| Crystal | Symmetry | System | Functional | Remark | Total energy minus that of the P6̄m2 configuration in which 100% of pairs are unlike [meV per atom] |
|---|---|---|---|---|---|
| Mg₄As₂S | P3m1, No. 156 | P3m1 order with 50% unlike pairs | r2SCAN | doubtful: it includes the strain energy of another functional's geometry | 83.21 |